Computed values

3R-NbS2 (R3m), sheet, 1 layer | LDA (VWN) | DOS near EF (about ±0.2 eV): 0.856 states/eV per atom
Ag2CuSn (100) surface (Pmn21), 4.6 Å film | DFT-LDA | DOS near EF (about ±0.2 eV): 0.503 states/eV per atom